[RPBE] copper on the Al sublattice at the Σ3 (112)[1-10] symmetric tilt grain boundary in NiAl with the CsCl structure, solute coverage of 1.24 nm⁻² (remark: not checked against measurements): minimum E_seg with respect to an equivalent bulk NiAl site (negative if bound) = -0.31 eV